Calculated properties

Task: estimate the DFT (r2SCAN) result for Ge (Fd-3m) with Zn on 3.12% of the Ge sites (1.4×10²¹ cm⁻³) (periodic array of neutral dopants, at the undoped r2SCAN lattice).
Answer: mean Δa/a0 (free cell) -0.032 % and Δa/a per unit doping concentration -0.23 Å^3